Calculated properties

TaNbW2 [P2/m] by r²SCAN+SOC → atomic volume 16.8 Å³ per atom